Simulation summary

[SevenNet-0+D3(BJ) (machine-learned potential)] ordered In0.625Ga0.375Se0.625S0.375 (Pm, #6), +3% (001) biaxial strain, out-of-plane dimension fixed: energy relative to the unstrained cell = 14.71 meV/atom, mean in-plane stress, positive in tension = 2.704 GPa
[r2SCAN meta-GGA] antiperovskite Sc3SnC (remark: without LO-TO splitting): highest zone-center phonon = 503 cm⁻¹